rev-vdW-DF2 predicts that the reaction OCFO* → CFO* + O* on Ir(100) (remark: this method missed its lab check) has an activation energy from the adsorbed reactant of 0.67 eV.
rev-vdW-DF2 predicts that the reaction CH3CH2C* → CH3CHC* + H* on Al-terminated D023-ZrAl3(110) (remark: this method missed its lab check) has an activation energy from the adsorbed reactant of 0.50 eV.
r2SCAN+rVV10//rev-vdW-DF2 gives the dissociation of adsorbed CH3N(CH3)CHCH2 into adsorbed N(CH3)2 and CH2CH on Ni/Si-terminated NiSi(010) (lattice parameters b < a < c) (remark: the same calculation in rev-vdW-DF2 missed its lab check) an activation energy from the adsorbed reactant of 0.91 eV and a saddle-point energy with respect to the gaseous reactant of -1.56 eV.
RPBE//rev-vdW-DF2 gives the reaction Cu(hfac)(vtms)* → Cu(CF3C(O)CC(CF3)O)(vtms)* + H* on Al-terminated θ-CuAl2(001) precovered with 15.9 Al per nm² (1.83 nm² cell, hfac: hexafluoroacetylacetonate, vtms: vinyltrimethylsilane, SiC5H12) (remark: the surface itself rearranges; a bond is so stretched that an adsorbate may be little more than its pieces; an adsorbed state may be short-lived; it may split as it lands; the barrier may be far too high, as the path may not begin at the reactant's lowest pose) an activation energy from the adsorbed reactant of 1.81 eV.
rev-vdW-DF2 predicts that the reaction SiBrCH3* → SiCH3* + Br* on Mo(110) (remark: this method missed its lab check; the saddle is mainly another motion than the bond's breaking) has an activation energy from the adsorbed reactant of 0.05 eV.
rev-vdW-DF2 gives the reaction CoCp(CO)2* → Co(CO)2* + (Cp)* on Co/Si-terminated CoSi(100) precovered with 5.1 I per nm² (1.56 nm² cell) (remark: this method missed its lab check on clean surfaces' barriers; DFT didn't follow the whole path) an activation energy from the adsorbed reactant of 1.40 eV and a saddle-point energy with respect to the gaseous reactant of 0.83 eV.
r2SCAN+rVV10//rev-vdW-DF2 gives cleavage of SiH3CH3* into SiH2CH3* and H* on CsCl-structured RuSi(110) with Ru/Si termination and 13.4 preadsorbed O per nm² (0.97 nm² surface supercell) (remark: the same calculation in rev-vdW-DF2 missed its lab check on clean surfaces' barriers; the surface itself rearranges; the layer rearranges into a lower form than its reference; it may split as it lands; the layer has a lower arrangement that the search missed; counts from the reactant's rearranged layer; the top may be too high, as its layer is in a higher form than the reactant's; may include a further rebuilding of the surface; the barrier may be too low, as DFT didn't follow the whole path) an activation energy from the adsorbed reactant of 1.34 eV.
RPBE//rev-vdW-DF2 gives the reaction Hf(Cp)* → Hf* + (Cp)* on Si-terminated HfSi(210) (axes b < c < a) (remark: a much lower path may exist) an activation energy from the adsorbed reactant of 2.19 eV.
RPBE//rev-vdW-DF2 predicts that Si3H8* dissociation to SiH3SiHSiH3* + H* on the (112) face of Si-terminated tetragonal MoSi2 carrying 1.8 C6H6 per nm² (1.65 nm² surface supercell) (remark: the reactant is unbound in this method, so this means little) has an activation energy from the adsorbed reactant of 0.93 eV.
RPBE//rev-vdW-DF2 gives the reaction cyclo[CH2CH2CH2CHCHCH]* → chd* + H* on Al/Ru-terminated RuAl(110) (chd: 1,3-cyclohexadiene) an activation energy from the adsorbed reactant of 0.26 eV.
RPBE//rev-vdW-DF2 gives the reaction AlH2(Cp)* → AlH2* + (Cp)* on Al/Cu-terminated η2-CuAl(001) (axes b < c < a) (remark: the saddle has no imaginary mode on a rigid slab) an activation energy from the adsorbed reactant of 0.64 eV and a saddle-point energy with respect to the gaseous reactant of -0.66 eV.
r2SCAN+rVV10//rev-vdW-DF2 gives H transfer to the surface, SiH3OC(CF3)(CHC(CF3)(O))* → SiH2OC(CF3)(CHC(CF3)(O))* + H*, on Rh(100) (remark: the same calculation in rev-vdW-DF2 missed its lab check; it probably has a faster way to split; the saddle is mainly another motion than the bond's breaking) an activation energy from the adsorbed reactant of 0.11 eV and a saddle-point energy with respect to the gaseous reactant of -3.28 eV.
r2SCAN+rVV10//rev-vdW-DF2 gives on Co(0001), the step BH2OC(CH3)(CHC(CH3)(O))(a) → acac(a) + BH2(a) (acac: acetylacetonate) (remark: the same calculation in rev-vdW-DF2 missed its lab check; a lower, chelated state may have been missed) an activation energy from the adsorbed reactant of 0.87 eV.
r2SCAN+rVV10//rev-vdW-DF2 predicts that SiH4(ads) → SiH3(ads) + H(ads) on TiSi2(111) (C54 phase, Si termination, F precoverage 15.4 nm⁻²) (1.36 nm² surface supercell) (remark: the same calculation in rev-vdW-DF2 missed its lab check on clean surfaces' barriers; the surface itself rearranges; the layer rearranges into a lower form than its reference; the layer has a lower arrangement that the search missed; counts from the reactant's rearranged layer; may include a further rebuilding of the surface; the barrier may be too low, as DFT didn't follow the whole path) has an activation energy from the adsorbed reactant of 1.31 eV.
rev-vdW-DF2 gives the TaBr* → Ta* + Br* step on Al-terminated Al3Ta(110) carrying a preadsorbed aluminum density of 6.5 per nm² (1.4 nm² surface supercell) (remark: this method missed its lab check on clean surfaces' barriers; the barrier may be too high, as the path starts above the reactants' lowest state; the surface itself rearranges) an activation energy from the adsorbed reactant of 1.09 eV and a transition-state energy relative to that on the clean surface, both referenced to the gas phase of -0.35 eV.
rev-vdW-DF2 predicts that the elementary step Si2H6* → 2 SiH3* on a TaSi2(10-12) slab with Si termination and 7.9 CH3O/nm² precoverage (1.53 nm² surface supercell) (remark: this method missed its lab check on clean surfaces' barriers; the surface itself rearranges; the layer rearranges into a lower form than its reference; an adsorbed state may be short-lived; it may split as it lands; the layer has a lower arrangement that the search missed; counts from the reactant's rearranged layer; the top may be too high, as its layer is in a higher form than the reactant's; the search may have missed a lower arrangement of the layer; may include a further rebuilding of the surface) has an activation energy from the adsorbed reactant of 1.91 eV.
r2SCAN+rVV10//rev-vdW-DF2 gives CH3CH(CH3)NH(ads) → CH3CH(CH3)N(ads) + H(ads) on Al-terminated NiAl(100) (remark: the same calculation in rev-vdW-DF2 missed its lab check) an activation energy from the adsorbed reactant of 1.32 eV.
rev-vdW-DF2 gives SiH3N(CH3)2* → SiH2N(CH3)2* + H* over Ni-terminated δ-Ni2Si(100) (axes b < a < c) in the presence of 13.4 Si per nm² (1.05 nm² surface supercell) (remark: this method missed its lab check on clean surfaces' barriers; the surface itself rearranges) an activation energy from the adsorbed reactant of 0.52 eV and a saddle-point energy with respect to the gaseous reactant of -0.48 eV.
RPBE//rev-vdW-DF2 predicts that Br loss from adsorbed ScBr3 to give ScBr2* and Br* on the Al/Sc termination of Al3Sc(111) after preadsorption of 5.2 C2H5/nm² (1.16 nm² surface supercell) (remark: the layer rearranges into a higher form than its reference, and a lower one may exist; getting through the layer probably has a higher barrier) has an activation energy from the adsorbed reactant of 1.83 eV and a saddle-point energy with respect to the gaseous reactant of 1.53 eV.
r2SCAN+rVV10//rev-vdW-DF2 predicts that the reaction Si3H8* → SiH3SiHSiH3* + H* on Si-terminated CoSi2(111) precovered with 3.6 CO per nm² (1.12 nm² surface supercell) (remark: the same calculation in rev-vdW-DF2 missed its lab check on clean surfaces' barriers) has an activation energy from the adsorbed reactant of 0.48 eV.
rev-vdW-DF2 gives the dissociation of adsorbed N2O into N2* and O* on Ru(0001) bearing 2.9 trimethylenemethane per nm² (1.02 nm² cell, tmm: trimethylenemethane) (remark: this method missed its lab check on clean surfaces' barriers; the saddle has no imaginary mode on a rigid slab; the saddle is mainly another motion than the bond's breaking) an activation energy from the adsorbed reactant of 0.27 eV, an E_a of the reverse step, with the products adsorbed apart as the reference of 2.79 eV, a saddle-point energy with respect to the gaseous reactant of -0.81 eV and a transition-state energy relative to that on the clean surface, both referenced to the gas phase of 0.40 eV.
rev-vdW-DF2 gives the decomposition of SiH3CH3* to SiH2CH3* + H* over silicon-terminated Mo3Si(110) with preadsorbed iodine (5.9 atoms/nm²) (1.35 nm² surface supercell) (remark: this method missed its lab check on clean surfaces' barriers; the layer rearranges into a higher form than its reference, and a lower one may exist; getting through the layer probably has a higher barrier) an activation energy from the adsorbed reactant of 0.43 eV, an E_a of the reverse step, with the products adsorbed apart as the reference of 0.23 eV and a saddle-point energy with respect to the gaseous reactant of 0.21 eV.
r2SCAN+rVV10//rev-vdW-DF2 gives Co(CO)3(NO)* → Co(CO)2(NO)* + CO* on the (110) face of CoAl, Al/Co-terminated, with 2.2 CH3CH(CH2)CH3 nm⁻² preadsorbed (0.91 nm² surface supercell) (remark: the same calculation in rev-vdW-DF2 missed its lab check on clean surfaces' barriers; an adsorbed state may be short-lived; it may split as it lands; the saddle is mainly another motion than the bond's breaking; the slab's lower magnetic state isn't used) an activation energy from the adsorbed reactant of 0.03 eV.
RPBE//rev-vdW-DF2 predicts that WCl6(ads) → WCl5(ads) + Cl(ads) on WSi2(112) (tetragonal, Si termination, W precoverage 18.5 nm⁻²) (1.24 nm² surface supercell) (remark: an adsorbed state may be short-lived; it may split as it lands; the layer is metastable; only an estimate, as no saddle converged) has an activation energy from the adsorbed reactant of 0.08 eV and an E_a of the reverse step, with the products adsorbed apart as the reference of 4.27 eV.